Q: What does MACE-MPA-0 (machine-learned potential) give for tetragonal Gd2Au2In [P4/mbm, #127]?
A: The polycrystalline shear modulus in the Voigt-Reuss-Hill approximation is 31.24 GPa, the polycrystalline Young's modulus (Hill) is 82.81 GPa, the stiffness matrix element C11 is 111.0 GPa, the stiffness matrix element C12 is 65.87 GPa, the stiffness matrix element C13 is 62.73 GPa and the stiffness matrix element C33 is 106.8 GPa.

Task: estimate the MVS result for triclinic C10H14O4Pt [P-1, #2] (under 3 GPa).
Answer: average electron effective mass 1.72 m_0